Calculated properties

1. ZrAu2Ga (#225): PBEsol+SOC elastic stiffness constant C11 145.6 GPa, elastic stiffness constant C12 148.3 GPa, elastic stiffness constant C44 28.06 GPa
2. Sr2PtNiO6 (#148): PET-OMAD-S (machine-learned potential) elastic stiffness constant C11 186.3 GPa, elastic stiffness constant C12 209.4 GPa, elastic stiffness constant C13 106.2 GPa, elastic stiffness constant C33 226.1 GPa, elastic stiffness constant C44 6.25 GPa
3. Fe5Co4Ni (P4/m): SevenNet-0 (machine-learned potential) (remark: doubtful: it relaxed to a cell whose proportions differ from the given one's by over 8%) elastic stiffness constant C11 153.1 GPa, elastic stiffness constant C12 56.67 GPa, elastic stiffness constant C13 82.86 GPa, elastic stiffness constant C33 120.0 GPa, elastic stiffness constant C44 65.51 GPa
4. ScPdNiGa (F-43m): SevenNet-l3i5 (machine-learned potential) elastic stiffness constant C11 130.0 GPa, elastic stiffness constant C12 130.9 GPa, elastic stiffness constant C44 30.05 GPa
5. SnZn3S4 (#215): HSE (remark: doubtful: the cell is unstable against strain in DFT) elastic stiffness constant C11 76.98 GPa, elastic stiffness constant C12 52.88 GPa, elastic stiffness constant C44 -20.57 GPa
6. CuSnSb (F-43m): PET-MAD-S 1.6 (machine-learned potential) elastic stiffness constant C11 112.8 GPa, elastic stiffness constant C12 45.03 GPa, elastic stiffness constant C44 -9.92 GPa
7. Cs2OsO4 (#121): MACE-MPA-0 (machine-learned potential) elastic stiffness constant C11 46.67 GPa, elastic stiffness constant C12 14.48 GPa, elastic stiffness constant C13 12.24 GPa, elastic stiffness constant C33 25.05 GPa, elastic stiffness constant C44 -0.06 GPa, highest zone-center phonon frequency of the computed cell 854.8 cm-1
8. MgSc3Fe2 (#123): SevenNet-0 (machine-learned potential) elastic stiffness constant C11 112.0 GPa, elastic stiffness constant C12 69.93 GPa, elastic stiffness constant C13 65.17 GPa, elastic stiffness constant C33 88.58 GPa, elastic stiffness constant C44 -25.53 GPa
9. Ca2LaN2 (#166): PET-OMAD-S (machine-learned potential) elastic stiffness constant C11 89.97 GPa, elastic stiffness constant C12 33.04 GPa, elastic stiffness constant C13 0.55 GPa, elastic stiffness constant C33 0.44 GPa, elastic stiffness constant C44 0.14 GPa
10. Ni2Sn3 (#167): MACE-MPA-0 (machine-learned potential) (remark: doubtful: the cell is unstable against strain in DFT) elastic stiffness constant C11 68.86 GPa, elastic stiffness constant C12 76.81 GPa, elastic stiffness constant C13 69.46 GPa, elastic stiffness constant C33 105.7 GPa, elastic stiffness constant C44 37.56 GPa
11. FrNa2Li3P2 (#166): PET-MAD-S 1.6 (machine-learned potential) elastic stiffness constant C11 21.04 GPa, elastic stiffness constant C12 28.10 GPa, elastic stiffness constant C13 16.57 GPa, elastic stiffness constant C33 52.17 GPa, elastic stiffness constant C44 17.91 GPa, highest zone-center phonon frequency of the computed cell 552.1 cm-1
12. KGaTe2 (I-42d): LDA (remark: doubtful: the cell is unstable against strain in DFT) elastic stiffness constant C11 52.83 GPa, elastic stiffness constant C12 22.04 GPa, elastic stiffness constant C13 16.10 GPa, elastic stiffness constant C33 18.57 GPa, elastic stiffness constant C44 8.92 GPa
13. chalcopyrite AgGaS2 (I-42d): r²SCAN elastic stiffness constant C11 91.29 GPa, elastic stiffness constant C12 59.95 GPa, elastic stiffness constant C13 60.26 GPa, elastic stiffness constant C33 80.21 GPa; vs experiment: C11 87.9 GPa (chalcopyrite, Brillouin scattering), C12 58.4 GPa (tetragonal, single crystal, 298 K), C13 59.2 GPa (chalcopyrite, Brillouin scattering), C33 75.8 GPa (chalcopyrite, Brillouin scattering)
14. Ca2Pd3 (#127): MACE-MPA-0 (machine-learned potential) (remark: doubtful: the cell is unstable against strain in DFT) elastic stiffness constant C11 43.04 GPa, elastic stiffness constant C12 103.7 GPa, elastic stiffness constant C13 47.39 GPa, elastic stiffness constant C33 87.90 GPa, elastic stiffness constant C44 27.49 GPa
15. BaRu2O6 (#162): HSE elastic stiffness constant C11 183.4 GPa, elastic stiffness constant C12 171.0 GPa, elastic stiffness constant C13 57.12 GPa, elastic stiffness constant C33 94.43 GPa, elastic stiffness constant C44 28.98 GPa
16. CsNaHgF6 (P312): GGA-PBEsol (remark: doubtful: the cell is unstable against strain in DFT) elastic stiffness constant C11 -68.40 GPa, elastic stiffness constant C12 114.3 GPa, elastic stiffness constant C13 13.87 GPa, elastic stiffness constant C33 23.85 GPa, elastic stiffness constant C44 5.47 GPa
17. HfPtGe (#189): GGA-PBEsol (remark: doubtful: the cell is unstable against strain in DFT) elastic stiffness constant C11 101.3 GPa, elastic stiffness constant C12 314.1 GPa, elastic stiffness constant C13 150.1 GPa, elastic stiffness constant C33 262.3 GPa, elastic stiffness constant C44 95.14 GPa
18. Sr2RuGa (#160): PET-OMAD-S (machine-learned potential) elastic stiffness constant C11 72.24 GPa, elastic stiffness constant C12 37.47 GPa, elastic stiffness constant C13 0.05 GPa, elastic stiffness constant C33 -0.07 GPa, elastic stiffness constant C44 -0.02 GPa
19. HfZrNb2Si2 (#107): PET-OMAD-S (machine-learned potential) elastic stiffness constant C11 164.9 GPa, elastic stiffness constant C12 168.2 GPa, elastic stiffness constant C13 89.20 GPa, elastic stiffness constant C33 287.4 GPa, elastic stiffness constant C44 79.62 GPa
20. ZrPd5Zn4 (#123): GGA-PBEsol (remark: doubtful: the cell is unstable against strain in DFT) elastic stiffness constant C11 152.0 GPa, elastic stiffness constant C12 173.4 GPa, elastic stiffness constant C13 157.6 GPa, elastic stiffness constant C33 200.0 GPa, elastic stiffness constant C44 89.21 GPa
21. Ca2PdO4 (#227): MACE-MPA-0 (machine-learned potential) (remark: doubtful: the cell is unstable against strain in DFT) elastic stiffness constant C11 61.72 GPa, elastic stiffness constant C12 101.8 GPa, elastic stiffness constant C44 25.15 GPa
22. Mg2Pt5P2 (P4/mmm): PET-OMat-S (machine-learned potential) elastic stiffness constant C11 228.4 GPa, elastic stiffness constant C12 101.3 GPa, elastic stiffness constant C13 139.1 GPa, elastic stiffness constant C33 223.8 GPa, elastic stiffness constant C44 67.55 GPa
23. VNi (P4/mmm): MEAM (force field) elastic stiffness constant C11 291.5 GPa, elastic stiffness constant C12 120.7 GPa, elastic stiffness constant C13 151.2 GPa, elastic stiffness constant C33 439.4 GPa, elastic stiffness constant C44 113.7 GPa
24. AgAl5Se8 (#111): PET-OMAD-S+D3(BJ) (machine-learned potential) elastic stiffness constant C11 72.46 GPa, elastic stiffness constant C12 43.80 GPa, elastic stiffness constant C13 28.47 GPa, elastic stiffness constant C33 51.53 GPa, elastic stiffness constant C44 -26.79 GPa, highest zone-center phonon frequency of the computed cell 427.1 cm-1
25. Cr3Pd (Pm-3n): SevenNet-0 (machine-learned potential) elastic stiffness constant C11 351.9 GPa, elastic stiffness constant C12 166.9 GPa, elastic stiffness constant C44 -15.68 GPa
26. Ba2SnBi2 (#127): PET-OMAD-S (machine-learned potential) (remark: doubtful: the cell is unstable against strain in DFT) elastic stiffness constant C11 28.70 GPa, elastic stiffness constant C12 40.82 GPa, elastic stiffness constant C13 20.37 GPa, elastic stiffness constant C33 62.21 GPa, elastic stiffness constant C44 20.29 GPa
27. Ag5SF4 (I4/m): SevenNet-0 (machine-learned potential) elastic stiffness constant C11 58.56 GPa, elastic stiffness constant C12 48.21 GPa, elastic stiffness constant C13 33.65 GPa, elastic stiffness constant C33 64.58 GPa, elastic stiffness constant C44 -4.19 GPa
28. GeScGaTe4 (I-4): PET-MAD-S 1.6 (machine-learned potential) elastic stiffness constant C11 33.59 GPa, elastic stiffness constant C12 19.07 GPa, elastic stiffness constant C13 19.45 GPa, elastic stiffness constant C33 26.49 GPa, elastic stiffness constant C44 7.43 GPa, highest zone-center phonon frequency of the computed cell 237.3 cm-1
29. LaZnAsN (#186): PET-OMAD-S (machine-learned potential) elastic stiffness constant C11 89.34 GPa, elastic stiffness constant C12 94.38 GPa, elastic stiffness constant C13 50.17 GPa, elastic stiffness constant C33 50.71 GPa, elastic stiffness constant C44 24.17 GPa
30. Mo2Ru3Co2 (#156): MACE-MPA-0 (machine-learned potential) elastic stiffness constant C11 397.1 GPa, elastic stiffness constant C12 227.5 GPa, elastic stiffness constant C13 164.0 GPa, elastic stiffness constant C33 405.8 GPa, elastic stiffness constant C44 -3.01 GPa
31. Pb2Ta15O32 (#148): GGA-PBEsol (remark: doubtful: the cell is unstable against strain in DFT) elastic stiffness constant C11 214.3 GPa, elastic stiffness constant C12 58.49 GPa, elastic stiffness constant C13 74.92 GPa, elastic stiffness constant C33 154.8 GPa, elastic stiffness constant C44 -118.0 GPa
32. Mg2ZnSnSe4 (#121): PET-OMAD-S (machine-learned potential) elastic stiffness constant C11 61.37 GPa, elastic stiffness constant C12 42.85 GPa, elastic stiffness constant C13 39.02 GPa, elastic stiffness constant C33 39.75 GPa, elastic stiffness constant C44 3.15 GPa, highest zone-center phonon frequency of the computed cell 264.2 cm-1